PBEsol gives the calcium platinum germanide CaPtGe2 (Immm, #71) (relaxed using the r2SCAN functional, a the shortest axis and c the longest) a ⟨vF⟩ of 5.84 ×10⁵ m/s.
LAK predicts that the cesium gold chloride CsAuCl3 (Pm-3m, #221) (DFT-r2SCAN optimised crystal structure) (remark: without dispersion, so weakly bound layers or chains may lie too far apart) has a ⟨vF⟩ of 8.63 ×10⁵ m/s.
LAK gives the tantalum iridium telluride TaIrTe4 (Pmn2_1, #31) (relaxed using the r2SCAN functional, a the shortest axis and c the longest) (remark: without dispersion, so weakly bound layers or chains may lie too far apart; its Fermi surface is small, so slight doping could change this greatly) a ⟨vF⟩ of 2.97 ×10⁵ m/s.
r²SCAN+SOC predicts that the Zr-Ni-Sn compound Zr2Ni2Sn (P4/mbm, #127) (DFT-r2SCAN optimised crystal structure) has a ⟨vF⟩ of 4.58 ×10⁵ m/s.
r²SCAN gives the Pt-Al compound Pt2Al3 (P-3m1, #164) (DFT-r2SCAN optimised crystal structure) a ⟨vF⟩ of 10.8 ×10⁵ m/s.
r²SCAN gives the Ca-Cu-In compound CaCuIn2 (Cmcm, #63) (r2SCAN cell and atomic positions, with b > c > a) a ⟨vF⟩ of 8.26 ×10⁵ m/s.
r²SCAN gives the La-Co-Al compound LaCoAl4 (Pmma, #51) (crystal structure from r²SCAN, cell edges b, c, a in order of increasing length) a ⟨vF⟩ of 3.76 ×10⁵ m/s.
PBEsol gives the lanthanum titanium antimonide La3TiSb5 (P6_3/mcm, #193) (DFT-r2SCAN optimised crystal structure) (remark: without dispersion, so weakly bound layers or chains may lie too far apart) a ⟨vF⟩ of 6.21 ×10⁵ m/s.